DFT results

1. a-InGaZnO$_4$ (cooling rate 270 K/ps), Zn atom (bonded to 3 O; to 4 O without the defect; 2.35 Å from the defect) at an O vacancy holding one H (charge +1; as H on metal; the missing O was bonded to 2 In, 1 Ga and 1 Zn; nearest metals Ga at 1.8 Å, In at 2.2 Å, In at 2.3 Å, Zn at 2.4 Å and In at 3.6 Å): r2SCAN (remark: not checked against measurements; a learned potential made the glass; without the cell's charged background, about 0.2 eV higher per unit of positive charge; with the core hole its sign may differ) initial-state Zn 1s binding-energy shift (relative to its element's mean in the defect-free film) 0.94 eV, initial-state Zn 1s binding-energy shift (relative to the same atom without the defect) 0.90 eV